DFT results

Task: estimate the DFT-r2SCAN result for Ru replacing Mo at the coincidence heterointerface of the tetragonal polymorph of MoSi₂, (110) face, and the Ti-terminated (111) face of TiN (area per solute 0.71 nm², supercell with 4:9 surface cells, rotation angle 0.1°, in-plane strains in TiN of 0.9% and 0.6%) (remark: not checked against measurements; an idealized interface, with no sites tried inside the TiN; the conductor would break within itself first).
Answer: surface segregation energy from a substitutional site in bulk MoSi₂ to the TiN fracture surface (negative if favorable) 1.38 eV